Simulation summary

[rev-vdW-DF2] Al(CH3)3I adsorbed on Mo(111) (remark: this method missed its lab check): formation energy w.r.t. Al(s) + CH4(g) + HI(g) + H2(g) = -1.60 eV